According to PET-MAD-S 1.6+D3(BJ) (machine-learned potential), B4TeSe3S4 (P1) (remark: doubtful: the cell and its end members may not have kept one structure) has a mixing enthalpy with respect to P-1 BSeS and P-1 BTeS of 3.879 meV per atom.